First-principles data

## (1 0 1) AgInSbS4 surface [No. 74], a half-occupied layer of Sb termination above Ag
r²SCAN results
direction-averaged surface stress (tensile positive): 0.4 N/m

## ordered Ga0.5Al0.5N [No. 26], N_Al
r2SCAN with HSE06 band edges results
emission linewidth at room temperature for hole capture by the 0 charge state: 0.49 eV